First-principles data

KNH$_{2}$SeO$_{3}$ [P2$_{1}$/c, No. 14] / r2SCAN+rVV10 / V$_{zz}$(K): 2.02 ×10²¹ V/m² / EFG asymmetry parameter η at the K site: 0.74 / K quadrupolar coupling constant C$_{Q}$ (absolute value): 2.95 MHz / highest K NQR frequency: 1.60 MHz / V$_{zz}$(N): -8.22 ×10²¹ V/m² / EFG asymmetry parameter η at the N site: 0.73
MgAu$_{5}$Ga [P4/mmm, No. 123] / r2SCAN meta-GGA / V$_{zz}$(Mg): 0.01 ×10²¹ V/m² / V$_{zz}$(Ga): 3.07 ×10²¹ V/m² / EFG asymmetry parameter η at the Ga site: 0.00 / Ga quadrupolar coupling constant C$_{Q}$ (absolute value): 12.7 MHz / highest Ga NQR frequency: 6.34 MHz
La$_{2}$In$_{3}$Al$_{2}$ [C2/m, No. 12] / r2SCAN meta-GGA / V$_{zz}$(La): -3.78 ×10²¹ V/m² / EFG asymmetry parameter η at the La site: 0.82 / La quadrupolar coupling constant C$_{Q}$ (absolute value): 18.8 MHz / highest La NQR frequency: 3.75 MHz / V$_{zz}$(Al): -1.99 ×10²¹ V/m² / EFG asymmetry parameter η at the Al site: 0.69
Ni3TeSe [P21/m] / r2SCAN meta-GGA / V$_{zz}$(Te): -10.9 ×10²¹ V/m² / EFG asymmetry parameter η at the Te site: 0.72 / V$_{zz}$(Se): -2.09 ×10²¹ V/m² / EFG asymmetry parameter η at the Se site: 0.20
VWIr$_{6}$ [P4/mmm, No. 123] / r2SCAN meta-GGA / V$_{zz}$(V): -0.16 ×10²¹ V/m² / EFG asymmetry parameter η at the V site: 0.00 / V quadrupolar coupling constant C$_{Q}$ (absolute value): 0.203 MHz / highest V NQR frequency: 0.044 MHz / V$_{zz}$(W): 0.72 ×10²¹ V/m² / EFG asymmetry parameter η at the W site: 0.00
Rb3Sc3US8 [R-3m] / r2SCAN+rVV10 / V$_{zz}$(Rb): -7.35 ×10²¹ V/m² / EFG asymmetry parameter η at the Rb site: 0.61 / Rb quadrupolar coupling constant C$_{Q}$ (absolute value): 23.7 MHz / highest Rb NQR frequency: 12.6 MHz / V$_{zz}$(Sc): 0.62 ×10²¹ V/m² / EFG asymmetry parameter η at the Sc site: 0.61
Sr$_{2}$CuAu$_{6}$Al [C2/m, No. 12] / r2SCAN meta-GGA / V$_{zz}$(Sr): 2.20 ×10²¹ V/m² / EFG asymmetry parameter η at the Sr site: 0.18 / Sr quadrupolar coupling constant C$_{Q}$ (absolute value): 16.2 MHz / highest Sr NQR frequency: 2.70 MHz / V$_{zz}$(Cu): -4.23 ×10²¹ V/m² / EFG asymmetry parameter η at the Cu site: 0.69
Cu$_{2}$GaSe$_{3}$ [Imm2, No. 44] / r2SCAN meta-GGA / V$_{zz}$(Cu): -1.14 ×10²¹ V/m² / EFG asymmetry parameter η at the Cu site: 0.58 / Cu quadrupolar coupling constant C$_{Q}$ (absolute value): 6.04 MHz / highest Cu NQR frequency: 3.18 MHz / V$_{zz}$(Ga): -2.46 ×10²¹ V/m² / EFG asymmetry parameter η at the Ga site: 0.67
Hf$_{2}$ZrNi$_{2}$Pd$_{2}$As$_{4}$ [Pm, No. 6] / r2SCAN meta-GGA / V$_{zz}$(Zr): -2.67 ×10²¹ V/m² / EFG asymmetry parameter η at the Zr site: 0.25 / Zr quadrupolar coupling constant C$_{Q}$ (absolute value): 11.4 MHz / highest Zr NQR frequency: 3.37 MHz
La$_{2}$RhP [Amm2, No. 38] / r2SCAN meta-GGA / V$_{zz}$(Rh): 7.18 ×10²¹ V/m² / EFG asymmetry parameter η at the Rh site: 0.07 / V$_{zz}$(P): -2.31 ×10²¹ V/m² / EFG asymmetry parameter η at the P site: 0.15
CoFeCrO$_{4}$ [P4$_{1}$22, No. 91] / r2SCAN+U / V$_{zz}$(Cr): -0.78 ×10²¹ V/m² / EFG asymmetry parameter η at the Cr site: 0.35 / Cr quadrupolar coupling constant C$_{Q}$ (absolute value): 2.83 MHz / highest Cr NQR frequency: 1.44 MHz
NiPdTe6 [R-3] / r2SCAN+rVV10 / V$_{zz}$(Ni): -1.38 ×10²¹ V/m² / EFG asymmetry parameter η at the Ni site: 0.00 / Ni quadrupolar coupling constant C$_{Q}$ (absolute value): 5.39 MHz / highest Ni NQR frequency: 2.70 MHz / V$_{zz}$(Pd): -1.34 ×10²¹ V/m² / EFG asymmetry parameter η at the Pd site: 0.00